Relaxed structures from a DFT study of interstitial O near the interface of Al2O3 on 4H-SiC(0001)

They can include metastable forms and reference structures, such as a clean host or a free molecule. Learned potentials proposed many of the starting structures, and made any amorphous part.

A periodic cell (Al100C150H8O163Si150, charge -2), relaxed in HSE06:
571
Lattice="10.6706 11.0892 0 -11.5242 11.0892 0 0.2194 0.2714 24.2736" pbc="T T T"
C 7.732 11.874 0.122
C -0.769 3.094 0.206
C -3.788 3.746 0.217
C 4.276 4.442 0.157
C -4.619 6.658 0.236
C 0.426 8.189 0.228
C -5.521 9.624 0.188
C 5.573 9.635 0.232
C -3.352 11.876 0.157
C -4.213 14.818 0.237
C 3.856 15.542 0.206
C -5.072 17.753 0.172
C -0.015 19.302 0.199
C 0.039 0.082 0.282
C 2.215 2.338 0.347
C -7.682 7.52 0.299
C 3.44 7.567 0.331
C -2.419 8.919 0.262
C -8.52 10.479 0.272
C 2.601 10.53 0.321
C -0.42 11.228 0.283
C -6.355 12.605 0.322
C -1.206 14.179 0.268
C -2.88 19.991 0.264
C 1.296 5.252 0.368
C -1.645 5.98 0.434
C 4.744 12.621 0.355
C 1.789 13.451 0.392
C 0.848 16.335 0.378
C -2.08 17.071 0.432
Si -2.491 2.517 0.776
Si -6.364 6.2 0.786
Si 4.727 6.201 0.75
Si -4.207 8.406 0.796
Si 6.865 8.402 0.792
Si 0.857 9.924 0.815
Si -5.043 11.355 0.807
Si 6.046 11.351 0.823
Si -2.922 13.601 0.818
Si -5.926 14.36 0.84
Si 0.455 1.842 0.855
Si -3.371 5.447 0.907
Si 1.703 7.028 0.865
Si -7.186 9.214 0.91
Si -10.238 9.897 0.88
Si -2.107 10.686 0.9
Si 8.981 10.673 0.853
Si 0.03 12.944 0.907
Si 5.18 14.368 0.864
Si -3.816 16.544 0.874
Si 1.255 18.114 0.87
Si 2.635 4.059 0.978
Si -0.387 4.745 1.047
Si -1.187 7.698 0.997
Si 3.91 9.249 0.957
Si -8.041 12.164 0.977
Si 3.058 12.191 1.028
Si 2.202 15.163 1.016
Si -1.631 18.791 0.988
Si -0.835 15.839 1.069
C -2.5 2.523 2.719
C -6.368 6.233 2.723
C 4.725 6.232 2.701
C -4.198 8.441 2.721
C 6.892 8.434 2.722
C 0.898 9.947 2.745
C -5.066 11.386 2.733
C 6.036 11.395 2.746
C -2.931 13.61 2.746
C 0.485 1.802 2.761
C 2.612 4.027 2.835
C -3.37 5.474 2.795
C 1.753 6.979 2.775
C -7.216 9.21 2.786
C 3.885 9.232 2.826
C -10.192 9.925 2.776
C -2.09 10.667 2.788
C 9.012 10.666 2.756
C -8.061 12.15 2.825
C 0.062 12.906 2.801
C -5.932 14.361 2.751
C 5.173 14.369 2.77
C -3.807 16.567 2.776
C 1.311 18.063 2.782
C -1.654 18.798 2.847
C -0.381 4.745 2.881
C -1.223 7.709 2.852
C 3.042 12.172 2.866
C 2.183 15.129 2.864
C -0.816 15.84 2.901
Si -1.234 1.302 3.383
Si 0.907 3.511 3.446
Si -2.103 4.236 3.425
Si -5.083 5.004 3.397
Si 3.041 5.763 3.406
Si -2.942 7.207 3.409
Si -5.918 7.954 3.363
Si 5.172 7.956 3.363
Si -8.92 8.695 3.413
Si 2.175 8.711 3.404
Si -0.8 9.447 3.415
Si -3.793 10.164 3.388
Si 7.305 10.161 3.378
Si -6.762 10.915 3.413
Si 4.34 10.929 3.439
Si -9.777 11.648 3.408
Si 1.322 11.656 3.423
Si -1.659 12.395 3.406
Si -4.642 13.119 3.366
Si 6.464 13.123 3.37
Si -7.62 13.882 3.426
Si -2.541 15.33 3.43
Si -5.517 16.091 3.379
Si 2.611 16.86 3.424
Si -3.377 18.294 3.404
Si -1.235 20.531 3.415
Si 0.061 6.483 3.453
Si 3.48 13.896 3.454
Si 0.476 14.611 3.474
Si -0.377 17.575 3.467
C -1.232 1.302 5.289
C 0.908 3.508 5.326
C -2.094 4.247 5.314
C -5.081 5.003 5.295
C 3.039 5.744 5.302
C 0.055 6.473 5.331
C -2.944 7.213 5.301
C 5.17 7.95 5.276
C -5.925 7.953 5.274
C -8.915 8.69 5.308
C 2.177 8.694 5.303
C -0.799 9.441 5.306
C -3.795 10.164 5.286
C 7.304 10.163 5.282
C -6.777 10.91 5.301
C 4.324 10.918 5.321
C -9.771 11.645 5.3
C 1.328 11.647 5.314
C -1.658 12.394 5.305
C -4.648 13.121 5.276
C 6.453 13.126 5.28
C -7.628 13.869 5.312
C 3.47 13.879 5.335
C 0.48 14.605 5.349
C -2.525 15.339 5.32
C -5.51 16.089 5.282
C 2.611 16.84 5.318
C -0.375 17.566 5.344
C -3.372 18.3 5.3
C -1.232 20.529 5.306
Si 0.474 1.784 5.929
Si 2.616 4.014 5.929
Si -0.38 4.743 5.935
Si -3.372 5.489 5.922
Si -6.351 6.236 5.927
Si 4.745 6.232 5.919
Si 1.76 6.969 5.937
Si -1.233 7.712 5.921
Si -4.224 8.444 5.918
Si 6.871 8.443 5.915
Si -7.204 9.183 5.921
Si 3.891 9.184 5.919
Si 0.905 9.922 5.934
Si -2.088 10.665 5.917
Si 9.006 10.666 5.915
Si -5.07 11.397 5.911
Si 6.031 11.4 5.918
Si -8.061 12.14 5.918
Si 3.037 12.145 5.934
Si 0.05 12.876 5.942
Si -2.951 13.615 5.925
Si 8.15 13.614 5.923
Si -5.917 14.363 5.912
Si 5.184 14.366 5.925
Si 2.188 15.11 5.949
Si -0.813 15.837 5.948
Si -3.804 16.578 5.922
Si -1.666 18.802 5.929
Si 0.475 21.01 5.928
Si 1.33 18.059 5.952
C 0.479 1.778 7.814
C 2.615 4.006 7.815
C -0.38 4.738 7.818
C -3.363 5.491 7.803
C 4.745 6.228 7.808
C 1.758 6.954 7.821
C -1.234 7.71 7.798
C -4.227 8.441 7.804
C 6.868 8.442 7.803
C -7.208 9.181 7.816
C 3.886 9.181 7.816
C 0.909 9.911 7.816
C -2.089 10.663 7.802
C 9.005 10.665 7.803
C -5.078 11.391 7.795
C 6.02 11.393 7.802
C -8.062 12.137 7.801
C 3.035 12.141 7.816
C 0.054 12.871 7.825
C -2.954 13.613 7.814
C 8.144 13.612 7.812
C -5.914 14.363 7.801
C 5.184 14.366 7.812
C 2.186 15.101 7.833
C -0.811 15.832 7.831
C -3.793 16.581 7.805
C 4.319 17.32 7.816
C 1.329 18.046 7.837
C -1.664 18.802 7.807
C 0.479 20.999 7.813
Si -0.815 3.005 8.429
Si -1.658 5.99 8.436
Si 3.463 7.455 8.448
Si 0.472 8.183 8.443
Si -2.52 8.935 8.432
Si 8.572 8.937 8.437
Si -8.489 10.417 8.445
Si -0.374 11.136 8.436
Si -3.383 11.882 8.433
Si 7.713 11.884 8.438
Si -6.349 12.634 8.414
Si 4.749 12.635 8.426
Si -9.334 13.369 8.437
Si -1.242 14.096 8.435
Si -7.198 15.589 8.433
Si 3.899 15.593 8.444
Si -2.09 17.082 8.448
Si -5.071 17.805 8.447
Si -0.803 22.225 8.435
Si 1.328 5.227 8.453
Si -4.64 6.716 8.45
Si -5.499 9.67 8.453
Si 5.594 9.669 8.454
Si 2.608 10.418 8.454
Si 1.765 13.372 8.453
Si -4.214 14.871 8.454
Si 6.886 14.872 8.455
Si 0.897 16.32 8.469
Si 3.036 18.547 8.457
Si 0.041 19.274 8.455
C -0.83 2.985 10.306
C -1.643 6.001 10.305
C -4.636 6.71 10.331
C 3.452 7.447 10.341
C 0.478 8.165 10.329
C -2.524 8.937 10.307
C 8.564 8.94 10.313
C -8.49 10.425 10.345
C -0.367 11.117 10.317
C -3.401 11.871 10.326
C 7.688 11.875 10.332
C -6.349 12.641 10.283
C 4.746 12.646 10.296
C -9.328 13.369 10.344
C -1.253 14.076 10.311
C -7.195 15.577 10.327
C 3.899 15.584 10.338
C -2.076 17.094 10.321
C -5.068 17.798 10.325
C 0.046 19.259 10.348
C -0.8 22.206 10.32
C 1.324 5.204 10.358
C -5.506 9.664 10.355
C 5.583 9.661 10.355
C 2.606 10.427 10.36
C 1.771 13.374 10.361
C -4.202 14.887 10.369
C 6.894 14.891 10.369
C 0.891 16.298 10.378
C 3.026 18.541 10.353
Si 0.472 1.764 10.893
Si 2.626 4.002 10.935
Si -0.416 4.722 10.933
Si 4.758 6.223 10.934
Si -1.241 7.72 10.947
Si 3.878 9.168 10.95
Si -2.096 10.652 10.901
Si 8.991 10.655 10.903
Si -8.037 12.151 10.94
Si 0.046 12.852 10.899
Si -2.965 13.59 10.892
Si 8.126 13.594 10.896
Si -5.902 14.352 10.914
Si 5.193 14.36 10.92
Si 4.335 17.318 10.942
Si -3.316 5.548 11.024
Si 1.746 6.924 10.952
Si -4.222 8.426 10.988
Si 6.865 8.423 10.992
Si -7.213 9.178 10.95
Si 0.905 9.875 10.956
Si -5.115 11.392 10.966
Si 5.973 11.387 10.975
Si 3.061 12.157 10.961
Si 2.196 15.098 10.951
Si -0.852 15.813 10.951
Si -3.754 16.638 11.029
Si 1.318 18.019 10.967
Si -1.68 18.816 10.967
Si 0.481 20.973 10.96
H 0.5 1.724 12.368
H 4.731 6.194 12.423
H 0.073 12.805 12.372
H 4.311 17.292 12.432
O -0.545 4.636 12.512
O -2.012 10.71 12.532
O 9.046 10.719 12.537
O -3.072 13.503 12.55
O -0.995 15.719 12.53
O 2.794 3.992 12.612
O -3.121 5.721 12.645
O 1.811 6.878 12.601
O -1.349 7.879 12.598
O -4.182 8.293 12.585
O 6.887 8.287 12.588
O -7.294 9.284 12.59
O 3.777 9.256 12.596
O 0.884 9.654 12.597
O 5.744 11.441 12.604
O -5.322 11.476 12.603
O -7.892 12.234 12.614
O 3.208 12.244 12.639
O 8.006 13.525 12.556
O -5.907 14.249 12.584
O 5.183 14.281 12.59
O 2.353 15.104 12.632
O -3.583 16.817 12.649
O 1.388 17.972 12.625
O -1.805 18.984 12.619
O 0.482 20.778 12.6
Al -2.991 7.41 13.54
Al -6.835 10.835 13.48
Al 4.241 10.816 13.47
Al -7.485 13.94 13.529
Al 3.604 13.991 13.56
Al -3.473 18.477 13.569
Al -1.73 4.05 13.664
Al 1.997 8.421 13.682
Al -0.914 9.382 13.692
Al -4.611 13.358 13.71
Al -2.16 15.09 13.687
Al 1.543 19.548 13.685
Al -1.448 20.487 13.72
Al -1.941 12.063 13.765
Al 9.112 12.103 13.755
Al 6.463 13.434 13.755
Al 2.57 5.327 13.953
Al 2.107 16.466 13.958
O -0.776 2.571 14.139
O -1.177 13.629 14.143
O -0.608 11.053 14.422
O 10.415 11.065 14.43
O -3.358 3.753 14.572
O -2.391 8.865 14.607
O -8.391 10.064 14.59
O 2.721 10.082 14.596
O -3.554 12.046 14.59
O 7.513 12.107 14.599
O -6.406 12.926 14.604
O -3.792 14.787 14.557
O -2.901 19.941 14.635
O 3.951 4.291 14.715
O 2.861 6.986 14.694
O 4.715 13.062 14.65
O 3.485 15.454 14.743
O 2.414 18.125 14.728
O 0.482 8.709 14.777
O 0.009 19.854 14.767
O 1.267 4.451 14.928
Al -10.054 10.935 14.858
Al 1.1 10.981 14.898
O -9.541 12.647 14.875
O 1.6 12.697 14.9
O -1.325 5.184 15.041
O 0.822 15.584 14.968
Al 0.696 2.705 15.076
O -5.946 10.392 15.115
O 5.116 10.538 15.147
Al 0.287 13.826 15.086
O -1.774 16.205 15.077
O -3.465 6.783 15.218
O -3.908 17.829 15.244
Al -3.131 5.108 15.709
Al -3.597 16.142 15.731
Al -4.408 11.103 15.76
Al 6.684 11.181 15.796
Al 0.163 5.426 15.941
Al -7.286 9.535 16.04
Al -0.317 16.511 15.999
Al 3.839 9.572 16.061
Al -2.931 8.323 16.216
Al -6.778 12.379 16.237
Al 4.304 12.399 16.241
Al -3.449 19.413 16.265
Al -7.056 15.374 16.403
Al 3.985 15.414 16.434
Al 2.924 7.104 16.464
Al 2.368 18.19 16.49
O -0.159 2.286 16.646
O 1.018 6.808 16.588
O 4.605 7.983 16.595
Al 0.392 8.523 16.615
O -10.537 10.587 16.619
O 0.605 10.605 16.631
O 0.495 17.939 16.591
Al -0.102 19.665 16.611
O -0.542 13.43 16.659
O -5.276 15.336 16.724
O -6.593 7.934 16.813
O -8.814 8.814 16.836
O 5.768 15.419 16.758
O 2.343 8.813 16.852
O -3.735 9.933 16.874
O 7.368 10.016 16.895
O -5.116 12.382 16.871
O 5.959 12.454 16.903
O -7.62 11.032 17.005
O -1.384 8.362 17.141
O 3.466 11.057 17.07
O -7.474 13.764 17.126
O 3.586 13.792 17.142
O -1.859 19.54 17.148
O 3.276 5.421 17.183
O -2.239 4.989 17.31
O -2.689 16.098 17.338
O 2.782 16.563 17.272
O 0.344 4.595 17.545
Al 0.241 0.855 17.575
Al -0.183 11.963 17.564
Al -1.064 3.494 17.747
O -3.823 7.367 17.691
Al -4.644 13.931 17.695
Al 6.421 14.012 17.697
O -0.104 15.752 17.652
O -4.327 18.52 17.731
Al -9.175 10.363 17.834
Al -1.495 14.601 17.788
Al 1.912 10.351 17.899
O -2.965 13.604 18.073
O 8.097 13.652 18.083
Al -5.478 7.721 18.183
Al 5.399 7.705 18.233
Al 1.891 5.025 18.315
Al -2.484 6.396 18.356
O -9.667 12.08 18.362
O 1.409 12.094 18.416
Al 1.429 16.184 18.444
Al -3.015 17.496 18.4
O -1.439 11.139 18.487
O 0.621 8.897 18.566
O 9.671 11.195 18.584
Al -8.248 13.106 18.581
Al 2.823 13.135 18.597
O 0.118 20.091 18.64
Al -3.962 10.236 18.661
Al 7.072 10.285 18.676
O 5.501 9.518 18.823
O -5.553 9.413 18.872
Al -1.158 8.943 19.012
Al -1.679 20.101 18.979
O 3.739 7.61 19.063
O 2.357 3.45 19.161
O 1.921 14.578 19.219
O -0.49 2.613 19.283
O -8.386 9.897 19.312
O -0.884 13.653 19.259
O -1.282 7.127 19.394
Al 2.053 8.077 19.446
O 2.627 9.881 19.446
Al -2.322 12.433 19.41
Al 8.712 12.507 19.42
O -5.303 14.407 19.355
O 5.724 14.519 19.353
O -1.809 18.298 19.418
O 1.6 6.239 19.535
O 5.55 6.239 19.503
O -5.763 6.424 19.52
O -4.148 11.813 19.539
O -6.917 12.195 19.482
O 4.136 12.233 19.535
O -2.917 9.208 19.577
O 8.155 9.317 19.624
O 6.915 11.891 19.565
Al -6.789 10.396 19.662
Al 4.246 10.415 19.656
O 1.248 17.472 19.688
O -2.999 5.463 19.776
O -3.322 16.442 19.811
Al 1.324 19.475 19.854
Al -4.651 5.08 19.961
Al -4.982 16.03 20.009
Al 0.991 2.866 20.164
Al 0.571 13.861 20.181
Al 5.51 13.105 20.443
Al -5.53 13.013 20.458
Al 4.22 6.878 20.66
O -7.773 8.075 20.663
Al -1.664 6.261 20.927
O -0.899 9.502 20.887
Al -2.138 17.349 20.945
O -1.371 20.719 21.007
Al -6.68 6.868 21.066
O -1.809 12.038 21.129
O -10.031 12.451 21.061
O 1.172 12.451 21.115
O 0.712 4.23 21.204
O 2.499 7.779 21.227
O 9.131 12.152 21.218
O 0.259 15.236 21.227
Al 1.579 5.991 21.384
Al -2.59 9.143 21.375
Al 8.404 9.149 21.427
O 4.318 10.099 21.386
O -6.592 10.273 21.429
Al 1.056 16.882 21.439
O 3.455 5.402 21.474
Al 10.696 11.307 21.491
O 0.92 20.213 21.52
Al -0.156 11.12 21.586
O -7.059 13.583 21.607
O 4.043 13.682 21.626
O 2.991 16.55 21.626
O -0.089 6.879 21.728
O -2.825 7.363 21.72
O 5.491 7.726 21.729
O -0.529 17.939 21.716
O -3.365 18.439 21.685
O -4.666 5.114 21.8
O -4.21 13.339 21.792
O 6.776 13.399 21.797
O -5.057 16.078 21.827
O -5.382 7.847 21.865
O -1.84 4.692 22.023
O -3.813 10.315 21.98
O 7.087 10.258 21.996
Al -8.09 9.314 22.059
Al 2.767 9.4 22.119
O 1.086 9.835 22.065
Al -8.527 12.529 22.119
O -2.253 15.754 22.071
Al 2.637 12.592 22.159
Al 7.742 11.928 22.379
Al -3.092 11.955 22.396
Al -3.423 3.928 22.519
Al -0.056 8.519 22.543
Al -5.341 9.579 22.493
Al -7.536 15.166 22.55
Al -4.812 17.8 22.473
Al -0.491 19.642 22.495
Al -4.22 6.759 22.578
Al 5.487 9.409 22.558
Al -3.821 14.966 22.553
Al 3.554 15.177 22.644
Al -0.205 4.282 22.725
Al -0.672 15.269 22.77
O -8.331 10.962 23.046
O -1.74 9.151 23.134
O 2.937 11.13 23.144
O -11.159 11.354 23.145
O -2.241 20.193 23.136
O 2.634 2.821 23.168
O 1.259 5.331 23.224
O -7.571 8.064 23.166
O -0.476 11.735 23.186
O 2.214 13.954 23.216
O 0.778 16.37 23.243
O 3.733 8.502 23.306
H -6.157 12.87 23.503
H 4.928 12.884 23.537
H -1.381 6.303 23.619
H -1.792 17.384 23.62
